half-Heusler MgPtSb (F-43m), neutral V(Pt) center, calculated in a cell of 24 atoms by PBE → D(E) averaged from about 0.4 eV below to about 0.4 eV above EF 0.410 states/eV per atom
L12 TaCo3 (Pm-3m), Zr substituting for Ta, 1 in 8 by r2SCAN → D(E) averaged from about 0.4 eV below to about 0.4 eV above EF 0.866 states/eV per atom
HfNbCN (R3m), Cl(C) center, 1/7 substitution by r2SCAN+SOC → D(E) averaged from about 0.4 eV below to about 0.4 eV above EF 0.364 states/eV per atom
ordered Hf0.75Zr0.25N (P4/mmm), neutral Zr(Hf) center (site 2 of 2), calculated in a cell of 32 atoms by r2SCAN → D(E) averaged from about 0.4 eV below to about 0.4 eV above EF 0.307 states/eV per atom
ScNi2 (Fd-3m), Ta substituting for Sc, 1 in 8 by revTPSS → D(E) averaged from about 0.4 eV below to about 0.4 eV above EF 0.810 states/eV per atom
CuNiS2 (P3m1), Pt substituting for Ni (site 3 of 3), 1 in 9 by PBE → D(E) averaged from about 0.4 eV below to about 0.4 eV above EF 0.498 states/eV per atom
ordered Si0.5Ge0.2Sn0.3 (Cm), Sb(Si) center (site 5 of 5), with 20% antimony by r2SCAN → D(E) averaged from about 0.4 eV below to about 0.4 eV above EF 0.289 states/eV per atom
Ga4Bi3Sb (I4mm), Ge(Bi) center (site 2 of 2), 1/12 substitution by LDA (remark: doubtful) → D(E) averaged from about 0.4 eV below to about 0.4 eV above EF 0.344 states/eV per atom
Ru2CoNiAl2 (P2/m) by LAK → D(E) averaged from about 0.4 eV below to about 0.4 eV above EF 0.693 states/eV per atom, spin polarization near the Fermi level -14.03 %, maximum spin magnetic moment on a single atom 1.751 μ_B
MoSiC2 (P63mc) by PBEsol → D(E) averaged from about 0.4 eV below to about 0.4 eV above EF 0.452 states/eV per atom
Nb5MoN6 (P-6m2), Bi(Nb) center (site 3 of 3), with 20% bismuth by LDA → D(E) averaged from about 0.4 eV below to about 0.4 eV above EF 0.427 states/eV per atom
TaW2MoSe8 (Pmm2), Bi(Se) center (next to 1 Mo and 2 W), 1/16 substitution by PBE+D3(BJ) (remark: doubtful) → D(E) averaged from about 0.4 eV below to about 0.4 eV above EF 0.399 states/eV per atom